At the rVV10 level, HfTe2 (hafnium(IV) telluride) (space group P63mc) (-1% biaxial strain in the (0001) plane) shows a softest optical mode frequency at q = 0 (negative if unstable) of 16.59 cm^-1.
According to LDA, SnBr2 (stannous bromide) (space group C2/m) has a softest optical mode frequency at q = 0 (negative if unstable) of 29.13 cm^-1.
At the PBEsol level, KLiTlTaSe4 (space group I222) shows a softest optical mode frequency at q = 0 (negative if unstable) of 21.15 cm^-1, an average ε∞ of 6.814 and a direction-averaged n(0) of 2.610.
At the PET-OMAD-S+D3(BJ) (machine-learned potential) level, AuPS2 (space group Cm) (+2.4% uniaxial strain along [001], other dimensions held) shows a softest optical mode frequency at q = 0 (negative if unstable) of 72.53 cm^-1.
At the PBEsol level, CaCd3Al (space group I4mm) (at 2 GPa) shows a softest optical mode frequency at q = 0 (negative if unstable) of 76.80 cm^-1.
According to HSE06, HfRhNiCu (space group Pmmm) (+0.8% biaxial strain in the (001) plane) has a softest optical mode frequency at q = 0 (negative if unstable) of 124.7 cm^-1.
At the PBEsol level, HfZrCN (space group Pmma) shows a softest optical mode frequency at q = 0 (negative if unstable) of 146.4 cm^-1, a λep of 0.725 and an electron mean free path at 300 K of 4.613 nm.
According to HSE12, Nb2PbC (space group P63/mmc) has a softest optical mode frequency at q = 0 (negative if unstable) of 52.58 cm^-1.
At the PBEsol level, CsKZrF6 (space group P312) (-4.5% biaxial strain in the (10-10) plane, other dimensions held) shows a softest optical mode frequency at q = 0 (negative if unstable) of -37.54 cm^-1, an average ε∞ of 2.039 and a direction-averaged n(0) of 1.428.
At the PET-OMat-S+D3(BJ) (machine-learned potential) level, NiO2 (space group P63mc) shows a softest optical mode frequency at q = 0 (negative if unstable) of 45.42 cm^-1.
According to PET-OMat-S (machine-learned potential), Te (tellurium) (space group P3121) has a softest optical mode frequency at q = 0 (negative if unstable) of 77.98 cm^-1.
According to LDA, beta-strontium dibromide has a softest optical mode frequency at q = 0 (negative if unstable) of 118.4 cm^-1.
According to BEEF-vdW, AlB2P2Sb (space group P3m1) has a softest optical mode frequency at q = 0 (negative if unstable) of 100.5 cm^-1.
At the r2SCAN level, YWN3 (space group R3c) (-3% uniaxial strain along [11-20]) shows a softest optical mode frequency at q = 0 (negative if unstable) of 104.3 cm^-1, an average ε∞ of 10.75 and a direction-averaged n(0) of 3.279.
At the PBEsol level, Ti2Os (space group P-3m1) shows a softest optical mode frequency at q = 0 (negative if unstable) of 134.2 cm^-1.
According to MACE-MPA-0 (machine-learned potential), TiAg3S4 (space group P-43m) has a softest optical mode frequency at q = 0 (negative if unstable) of 40.65 cm^-1.